Q: What does DFT-LDA give for CaMgAu2 (P4/mmm) (+2.4% shear strain between [100] and [001])?
A: The near-Fermi-level density of states (DOS, window half-width ≈ 0.2 eV) is 0.394 states/eV per atom, the mean Fermi speed is 8.241 10⁵ m/s, the elastic strain energy is 1.067 meV/atom and the shear stress is 0.787 GPa.